| Crystal | Case | Theory | Remark | Result |
|---|---|---|---|---|
| CHC overlayer on the Al/Cu-terminated η2-CuAl(001) surface, indexed with b < c < a | 1.23 nm² cell | optB88-vdW//rev-vdW-DF2 | not checked against measurements; the surface itself rearranges; at best metastable in rev-vdW-DF2; may be far too high, as forms that rebuild the surface were set aside | average formation energy per adsorbate with respect to CH₄ and H₂ gases, 12.2 adsorbates/nm² 3.96 eV |
| adlayer of CH on the Al-terminated (101̄1) surface of Ni₂Al₃ | 1.21 nm² cell | RPBE//rev-vdW-DF2 | not checked against measurements; lies above a mixture of thinner and denser layers in rev-vdW-DF2 | average formation energy per adsorbate with respect to CH₄ and H₂ gases, 9.1 adsorbates/nm² 1.51 eV |